Simulation summary

Task: estimate the scalar-relativistic r2SCAN result for an isolated pair of neutral O and Ge atoms (lowest electronic state found).
Answer: excitation energy from the lowest to the next electron configuration found at 0.15 Å 0.51 eV, excitation energy from the lowest to the next electron configuration found at 0.2 Å 0.98 eV, excitation energy from the lowest to the next electron configuration found at 0.3 Å 0.92 eV, excitation energy from the lowest to the next electron configuration found at 0.45 Å 0.80 eV, excitation energy from the lowest to the next electron configuration found at 0.5 Å 0.13 eV and excitation energy from the lowest to the next electron configuration found at 0.6 Å 0.59 eV